Simulation summary

- cadmium chromium selenide CdCr2Se4 (space group I4_1/amd): r²SCAN lattice constant a 7.646 Å, lattice constant c 10.81 Å
- indium scandium zinc oxide InScZnO4 (space group R3m), (11-20) face, 8.5 Å thin film: GGA-PBEsol ionization energy 5.40 eV
- barium indium oxide Ba3In2O6 (space group I4/mmm), (101) face, 8.2 Å thin film: GGA-PBE (remark: doubtful: it includes the strain energy of another functional's geometry) surface energy 0.65 J/m²
- ordered In0.5GaAl0.5O3 (space group R3), neutral indium on the gallium site (site 1 of 2), periodic cell with 40 atoms: GGA-PBEsol calculated widest gap near the Fermi level 2.559 eV, calculated gap between filled and empty levels 2.559 eV
- ordered Cd0.5Hg0.5Te (space group P-4m2): GGA-PBEsol highest zone-centre vibration of the computed cell 147.2 cm⁻¹, energy of mixing from HgTe and CdTe in the F-43m structure 4.624 meV/atom
- ordered Ge0.625Si0.375 (space group Cm), neutral germanium vacancy (site 1 of 5), 32-atom simulation cell, Si-rich chemical potentials: r²SCAN (remark: doubtful) formation energy 2.89 eV
- AlGa3P2As2 (space group R3m): GFN1-xTB (tight binding) (remark: doubtful: the cell and its end members may not have kept one structure) energy of mixing from Al2PAs and Ga2PAs in the R3m structure -17.54 meV/atom
- niobium carbide NbC (space group P6_3/mmc), (10-10) face, 5.4 Å thin film: r²SCAN density of states within about 0.2 eV of the Fermi level 0.409 states/eV per atom
- lead antimonide Pb5Sb (space group R32): GGA-PBEsol volume 29.3 Å³ per atom
- HfTaC2 (space group P4/mmm), (110) surface, 4.5 Å film: LDA density of states within about 0.2 eV of the Fermi level 0.286 states/eV per atom
- vanadium chromium oxide V3CrO8 (space group Cmmm), tantalum-on-vanadium substitution (site 2 of 2), substituted fraction x = 1/6: vdW-DF-cx density of states within about 0.4 eV of the Fermi level 0.357 states/eV per atom, spin polarisation near the Fermi level 76.02 %, net spin moment of the cell 9.999 μB, largest spin moment on one atom 2.370 μB
- ZrSiC2 (space group P3m1), gallium-on-silicon substitution (site 3 of 3), substituted fraction x = 1/9: GGA-PBE lattice constant a 3.345 Å, lattice constant c 16.83 Å, mean distance from the doped site to its 4 nearest neighbours 2.119 Å, change in volume per atom 1.052 %
- alpha-MgCl2 (space group R-3m), neutral Mg vacancy, under +2% of biaxial strain in the (0001) plane, 36-atom cell, Cl-rich: PBE+D3(BJ) formation energy 1.97 eV
- TiSn2S4Se2 (space group Cm), sheet, 1 layer: PBE+D3(BJ) (remark: doubtful: the gap is so narrow that the bands may be inverted) electron effective mass 0.79 electron masses
- Ni2GeSi (space group P21/m), (001) surface, 11.3 Å film: rev-vdW-DF2 work function 4.67 eV
- AlBAsSb (space group R3m), (11-20) face, 5.8 Å thin film: PET-MAD-S 1.6+D3(BJ) (machine-learned potential) surface energy 1.07 J/m²
- ordered In0.5Ga0.5S (space group R3m): PBE+D3(BJ) formation energy -0.64 eV per atom
- molybdenum boride Mo3B2 (space group P4/mbm), neutral molybdenum vacancy (6-fold site), periodic cell with 30 atoms: r²SCAN density of states within about 0.4 eV of the Fermi level 0.466 states/eV per atom
- wurtzite GaSb, (11-20) face, 12.8 Å thin film: SevenNet-0 (machine-learned potential) surface energy 0.33 J/m²
- MgHgZnS3 (space group P3m1), (11-20) surface, 4.0 Å film: HSE06@PBE electron affinity 3.23 eV
- polar orthorhombic HfO2 (space group Pca2_1), (100) face, 10.4 Å thin film: GGA-PBE electron affinity 2.92 eV; vs measured: HfO2 (phase not stated): electron affinity = 2.5 eV
- SiO2 (space group I-4), (110) face, 6.3 Å thin film: PBE0@PBE electron affinity 3.90 eV; vs measured: SiO2 (amorphous): electron affinity = 0.9 eV (300 K, approximate)
- TiHfCN (space group R3m), (11-20) face, 7.9 Å thin film: GGA-PBE work function 3.29 eV
- InAlSbAs (space group P3m1), neutral In vacancy (next to 4 Sb), 36-atom cell: PBEsol+D3(BJ) (remark: doubtful) net spin moment of the cell 0.001 μB, largest spin moment on one atom 0.000 μB
- Pt2Sn3 intermetallic (space group P6_3/mmc), (0001) face, 6.5 Å thin film: r²SCAN (remark: doubtful) density of states within about 0.2 eV of the Fermi level 0.429 states/eV per atom
- ordered Ta0.5Nb0.5As0.5P0.5 (space group Imm2), neutral tantalum on the niobium site, periodic cell with 36 atoms: rev-vdW-DF2 density of states within about 0.4 eV of the Fermi level 0.230 states/eV per atom
- Ag2Cu2Al intermetallic (space group I4mm), (110) face, 6.3 Å thin film: GGA-PBEsol mean distance to the nearest neighbour 2.530 Å, distance between the film's outermost nuclei 4.486 Å, shortest distance between two atoms 2.420 Å
- copper niobium oxide CuNbO3 (space group C2/m), (100) face, 10.2 Å thin film: AM05 electron affinity 4.16 eV
- GaBP2 (space group P3m1), magnesium-on-gallium substitution, substituted fraction x = 1/9: PBEsol+D3(BJ) (remark: doubtful: it includes the strain energy of another functional's geometry) substitution energy 0.36 eV
- Hf2Ti3MoN6 (space group Cm): GGA-PBEsol lattice constant a 13.39 Å, lattice constant b 3.049 Å, lattice constant c 6.123 Å, density 9.294 g/cm³, mean distance to the nearest neighbour 2.113 Å, β of the conventional cell 103.4 °
- lanthanum cadmium silicide La2CdSi (space group Amm2): GGA-PBE density of states within about 0.2 eV of the Fermi level 1.076 states/eV per atom, mean Fermi velocity 2.017 10⁵ m/s
- NaHFCl (space group R3m), (11-20) surface, 6.1 Å film: r²SCAN ionization energy 7.08 eV